Compound	Case	Method	Remark	Result
Si(100)-p(2×2) (bare surface, buckled dimers)	reaction SiH4 → SiH3* + H*, 1.18 nm² supercell	HSE06-D3(BJ)//r2SCAN+rVV10	r2SCAN+rVV10 missed its lab check on barriers; a lower path may exist	activation barrier relative to the adsorbed state 0.32 eV; E$_{TS}$ relative to the separated reactants -0.25 eV
GaAs(110), with one OH on each top Ga and one H on each top As	etch step *Ga + *AsH + HF(g) + HF(g) → *Ga-F + *AsH-H + HF(g) (HF splitting its H-F bond over Ga and AsH, with a second HF as the proton's relay), 1.35 nm² surface cell	HSE06-D3(BJ)//r2SCAN+rVV10	not checked against measurements; the surface is metastable, as it has a lower form	E$_a$ from the adsorbed state 2.70 eV; transition state energy with respect to the separated reactants 0.95 eV; E$_a$,rev (from an intermediate) 0.96 eV
amorphous phase of ZrSiO$_4$	reaction Si-O + H2O → Si-OH + H-O of one molecule with one Si-O bond, reaction at Si in 4-fold O coordination, cleaving a representative 1.64 Å bond to O that is linked to 1 Si and 2 Zr at 113° and 132° to the cleaved bond	rev-vdW-DF2 on r2SCAN+rVV10 geometries	barely checked against measurements; a learned potential made the glass; other bonds change too; probably about 0.2 eV too low, to judge by coupled cluster on molecules; the search is unsure in glasses with a metal; the highest of 3 saddles; the H passes by way of another atom; includes the molecule's move from another atom, where it may react more easily; a higher saddle may lie on the way	E$_{TS}$ − E(lowest state of the molecule beside the bond) 2.02 eV
H-covered 4H-SiC(0001) with bilayer steps, apart from the reacting sites	reaction SiH2Cl* + H* → SiH2* + HCl(g) (elimination from an adsorbed fragment; the group's Cl leaves with the other site's H, and its Si atom bonds to that site) at two neighbouring atoms of a step's edge (C-SiH2Cl and C-H), 2.62 nm² surface cell	RPBE//r2SCAN+rVV10	not checked against measurements; a higher saddle may lie on the way; the reference surface relaxed to a lower form; the saddle covers only part of the step	reaction barrier 3.13 eV; reverse barrier from the adsorbed products 0.44 eV
five-coordinate site of ScF$_3$(100)	ligand transfer F* + BCl3 → Cl* + BFCl2, which hands Cl to a top Sc atom (originally bonded to 5 F), 1.62 nm² surface cell	RPBE//r2SCAN+rVV10	r2SCAN+rVV10 missed its lab check on barriers; a higher saddle may lie on the way; a lower path may exist	E$_a$ from the adsorbed state 0.27 eV; maximum energy climb along the path through desorption, from any state to a later one 0.27 eV
α-cristobalite SiO2(101) with 4.9 single silanols per nm²	reaction O-SiMe2(NMe2)* + H → O-SiMe(NMe2)(CH2)* + H2 (hydrogen abstraction by a radical; following O-H* + SiMe2(NMe2)2 → O-SiMe2(NMe2)* + HNMe2; the grafted Si is bonded to one O of the surface), 1.63 nm² cell	ωB97M-V//r2SCAN+rVV10 with a CCSD(T) cluster correction	not checked against measurements	E$_a$ from the adsorbed state 0.51 eV; E$_{TS}$ relative to separated reactants 0.51 eV; reverse barrier from the adsorbed products 0.63 eV; overall barrier height, largest energy difference between any state and a later, higher one, counting desorption 0.51 eV
hydroxylated anatase TiO$_2$(001) with 4.7 μ1-OH per nm²	etch step *Ti + *OH + HBr(g) → *Ti-Br + H2O(g) (HBr turning OH into H2O), 1.28 nm² surface cell	HSE06-D3(BJ)//r2SCAN+rVV10	not checked against measurements; a barrierless path may exist; a higher saddle may lie on the way; the saddle covers only a later part of the step	forward activation energy, relative to the initial state (IS) 0.40 eV; transition state energy with respect to the separated reactants -0.25 eV
amorphous Si3N4 with 4.3 NH2 and 4.3 NH per nm²	reaction N-H* + IiPr → N* and (IiPr·H)* (IiPr = 1,3-diisopropylimidazol-2-ylidene), 2.33 nm² cell	HSE06-D3(BJ)//r2SCAN+rVV10	r2SCAN+rVV10 missed its lab check on barriers; its edge-sharing tetrahedra may be unusually reactive; one patch of a glass that a learned potential made; the slab has a lower form	activation barrier relative to the adsorbed state 0.53 eV; E$_{TS}$ relative to the separated reactants -0.68 eV
clean Si(001)-(2×1) surface	reaction SiH2Cl2(g) → SiHCl2* + H* (dissociative adsorption; SiHCl2 goes to the Ge atom and H to the Si atom) at the two atoms of one dimer (bare Si and bare Ge), 2.36 nm² surface cell	RPBE//r2SCAN+rVV10	r2SCAN+rVV10 missed its lab check on barriers	E$_a$ from the adsorbed state 0.37 eV; E$_{TS}$ relative to separated reactants 0.52 eV; activation energy of the reverse reaction 1.77 eV; overall activation energy, largest rise from any state to a later one 0.52 eV
amorphous HfO$_2$ with 6.7×10¹⁴ OH/cm²	reaction O-H* + SiH3Me → O-SiH2Me* + H2 (SiH3Me = methylsilane), 1.19 nm² supercell	ωB97M-V//r2SCAN+rVV10	r2SCAN+rVV10 missed its lab check on barriers; one patch of a glass that a learned potential made; other bonds change too	activation barrier relative to the adsorbed state 1.03 eV; E$_{TS}$ relative to the separated reactants 0.36 eV
bare Cu(111) surface	reaction NMe3 → C3H8N* + H* (by C-H scission; NMe3 = trimethylamine), 0.88 nm² supercell	RPBE//r2SCAN+rVV10	r2SCAN+rVV10 missed its lab check on barriers	activation barrier relative to the adsorbed state 0.98 eV; E$_{TS}$ relative to the separated reactants 1.21 eV
a-InGaZnO$_4$ surface, OH coverage 6.9 nm⁻²	reaction O-H* + O-SiH3* → (O)2SiH2* + H2 (later ligand exchange; following O-H* + SiH3(NiPr2) → O-SiH3* + HNiPr2; the grafted Si is bonded to one O of the surface), 1.16 nm² surface cell	HSE06-D3(BJ)//r2SCAN+rVV10	r2SCAN+rVV10 missed its lab check on barriers; a higher saddle may lie on the way; may be largely strain; one patch of a glass that a learned potential made	reaction barrier 1.19 eV; reverse barrier from the adsorbed products 1.90 eV
bare monoclinic ZrO2(-111)	etch step *ZrF + HF(g) → *ZrF-F + H (on 1 O) (HF splitting its H-F bond; once the site has reacted with 1 HF), 1.33 nm² cell	rev-vdW-DF2//r2SCAN+rVV10	not checked against measurements; a higher saddle may lie on the way; the saddle covers only a later part of the step	forward activation energy, relative to the initial state (IS) 0.09 eV; transition state energy with respect to the separated reactants -1.24 eV; overall energy barrier (largest energy rise from any state to any later state) 0.09 eV
Nb(110) bearing 3.3 terrace Cl per nm²	etch step *NbO + *Cl → NbOCl(g) (the Nb is an adatom, and takes Cl from the terrace), 1.23 nm² surface cell	rev-vdW-DF2//r2SCAN+rVV10	not checked against measurements; its electronic state is in doubt	activation energy E$_a$ 0.48 eV
hydroxylated α-Al2O3(0001), with 15.3 bridging OH per nm²	reaction O-H* + SiH2(NEt2)2 → O-SiH2(NEt2)* + HNEt2 (first ligand exchange), 1.37 nm² cell	RPBE//r2SCAN+rVV10	r2SCAN+rVV10 missed its lab check on barriers	E$_a$ from the adsorbed state 1.30 eV; E$_{TS}$ relative to separated reactants 1.69 eV; reverse barrier from the adsorbed products 1.32 eV; overall barrier height, largest energy difference between any state and a later, higher one, counting desorption 1.69 eV
bare W(110) surface	etch step O2(g) → 2 O (each on 3 W) (O2 breaking its O-O bond), 1.13 nm² surface cell	r2SCAN+rVV10	not checked against measurements; no saddle was found; the barrier from the intact adsorbed state is unknown	forward activation energy, relative to the initial state (IS) 0.00 eV
Cu native-oxide surrogate, Cu$_2$O(100) with 5.6 bridging OH per square nanometer	reaction O-H* + Mo(NMe2)4 → O-Mo(NMe2)3* + HNMe2 (Mo(NMe2)4 = tetrakis(dimethylamido)molybdenum), 1.43 nm² supercell	r2SCAN+rVV10	this method missed its lab check on barriers	activation barrier relative to the adsorbed state 0.33 eV; E$_{TS}$ relative to the separated reactants -0.79 eV
bare Mo(110)	reaction MoCl5 → MoCl4* + Cl* at a full inhibitor layer of HCOOH (bound by HCOOH → CHO2* + ½ H2; 7.2 per nm²), 1.54 nm² cell	optB88-vdW//r2SCAN+rVV10	not checked against measurements; the adsorbed precursor is ionized, so this holds only at about one per cell; the inhibitors move aside, over an unknown barrier	activation barrier relative to the adsorbed state 2.25 eV
(010) surface of YF$_3$	ligand transfer F* + SiHCl(CH3)2 → Cl* + SiHF(CH3)2, which hands Cl to a top Y atom (originally bonded to 8 F), 1.66 nm² surface cell	r2SCAN+rVV10	this method missed its lab check on barriers	E$_a$ from the adsorbed state 0.75 eV; transition state energy with respect to the separated reactants 0.13 eV; reverse barrier from the adsorbed products 1.18 eV; maximum energy climb along the path through desorption, from any state to a later one 0.78 eV
otherwise clean GaP(001)-2×4 with mixed dimers	reaction H2(g) + CH3* → H* + CH4(g) (exchange with a surface group; the molecule's H atom bonds to the surface group's C atom, and the rest of the molecule stays on the surface) at a surface Ga atom, a neighbouring P bears H, 2.36 nm² cell	RPBE//r2SCAN+rVV10	not checked against measurements	E$_a$ from the adsorbed state 1.90 eV; E$_{TS}$ relative to separated reactants 1.94 eV; reverse barrier from the adsorbed products 2.35 eV; overall barrier height, largest energy difference between any state and a later, higher one, counting desorption 1.94 eV
bare TiN(100) slab	reaction HBpin → C6H12BO2* + H* (by C-H scission, with the H going to the surface's N; HBpin = pinacolborane), 1.16 nm² supercell	r2SCAN+rVV10	this method missed its lab check on barriers	activation barrier relative to the adsorbed state 1.41 eV; E$_{TS}$ relative to the separated reactants -0.37 eV
bare MgO(100) slab	etch step CHF3(g) → CHF2 (on 1 Mg and 1 O) + F (on 1 Mg) (CHF3 breaking its C-F bond), 1.41 nm² surface cell	r2SCAN+rVV10	not checked against measurements	E$_a$ (from the adsorbed state) 2.49 eV; TS energy relative to isolated reactants 2.10 eV; reverse barrier height 2.37 eV; overall activation energy (maximum energy increase from any state to any subsequent state) 2.49 eV
clean (110)-oriented AlAs surface	reaction Sb (adatom) + As (top layer) → Sb (top layer) + As (adatom) (an adatom's exchange into the top layer), 1.36 nm² surface cell	HSE06-D3(BJ)//r2SCAN+rVV10	not checked against measurements; a lower path may exist	reaction barrier 1.40 eV; activation energy of the reverse reaction 0.82 eV
Ru(0001) bearing 1.0 terrace Cl per nm²	etch step *RuOCl + *Cl → RuOCl2(g) (the Ru is an adatom, and takes Cl from the terrace), 1.01 nm² surface cell	rev-vdW-DF2//r2SCAN+rVV10	not checked against measurements; a higher saddle may lie on the way; its electronic state is in doubt	activation energy E$_a$ 1.38 eV; reverse barrier from the adsorbed products 0.53 eV
Co(0001) with 4.8 I per nm² on its terrace	etch step *CoI + *I → CoI2(g) (the Co is an adatom, and takes I from the terrace), 0.84 nm² cell	RPBE//r2SCAN+rVV10	not checked against measurements; another form of the site takes a further ligand with no barrier; other bonds change too	forward activation energy, relative to the initial state (IS) 0.06 eV; reverse barrier from the adsorbed products 0.01 eV
Mo native oxide, modeled as a-MoO$_3$ with 4.1 OH/nm²	reaction O-H* + MoO2Br2 → O-MoOBr2(OH)*, 1.46 nm² supercell	optB88-vdW//r2SCAN+rVV10	r2SCAN+rVV10 missed its lab check on barriers; from a constrained structure, not a true saddle; one patch of a glass that a learned potential made	activation barrier relative to the adsorbed state 0.51 eV; E$_{TS}$ relative to the separated reactants -0.49 eV
hydrogenated amorphous silicon carbonitride (a-SiCN:H, 21 at.% H, Si$_{46}$N$_{32}$C$_{26}$H$_{28}$ cell)	reaction Si-N + NH3 → Si-NH2 + H-N of one molecule with one Si-N bond, single representative site, bond length 1.73 Å, nearest neighbors 1 H, 2 N and 1 C for the attacked Si and 3 Si for the leaving N, Si–N–Si angles of 123° and 126° with the breaking bond	PBE0-D3(BJ) on r2SCAN+rVV10 geometries	barely checked against measurements; the glass is a bond-switching model; other bonds change too; this glass's gap and easiest reactions may be those of defects; probably about 0.2 eV too low, to judge by coupled cluster on molecules; includes the molecule's move from another atom, where it may react more easily; the attacked bond doesn't fully break	E$_{TS}$ − E(lowest state of the molecule beside the bond) 0.95 eV
clean Ge(001)-(2×1) surface	reaction AsH3(g) → AsH2* + H* (dissociative adsorption) at the two atoms of one dimer (bare Ge and bare Ge), 2.56 nm² surface cell	rev-vdW-DF2//r2SCAN+rVV10	r2SCAN+rVV10 missed its lab check on barriers	E$_a$ from the adsorbed state 0.72 eV; E$_{TS}$ relative to separated reactants 0.10 eV; activation energy of the reverse reaction 1.49 eV
clean Si(001)-(2×1) under +3.0% biaxial strain	reaction Al (second layer) + Si (top layer) → Al (top layer) + Si (second layer) (direct exchange between the top two layers; the two bonded atoms swap places directly, with no adatom or vacancy to help), 2.51 nm² surface cell	rev-vdW-DF2//r2SCAN+rVV10	not checked against measurements; a bare dimer is flat rather than buckled in some state; its electronic state is in doubt; on this stretched face a flat dimer may be lower	E$_a$ (relative to an intermediate) 1.55 eV; activation energy of the reverse reaction 1.86 eV
otherwise H-terminated Si$_{0.25}$Ge$_{0.75}$(001)-(2×1)	reaction SiH2Cl2(g) → SiH2Cl* + Cl* (dissociative adsorption) at the two atoms of one dimer (bare Si and bare Si), 2.51 nm² surface cell	RPBE//r2SCAN+rVV10	r2SCAN+rVV10 missed its lab check on barriers; one random arrangement of the alloy	E$_a$ from the adsorbed state -0.11 eV; E$_{TS}$ relative to separated reactants 0.23 eV; activation energy of the reverse reaction 1.84 eV; overall activation energy, largest rise from any state to a later one 0.34 eV
clean Si(001)-(2×1) surface	reaction P (second layer) + Si (top layer) → P (top layer) + Si (second layer) (direct exchange between the top two layers; the two bonded atoms swap places directly, with no adatom or vacancy to help), 2.36 nm² surface cell	RPBE//r2SCAN+rVV10	not checked against measurements; a bare dimer is flat rather than buckled in some state; its electronic state is in doubt	reaction barrier 1.29 eV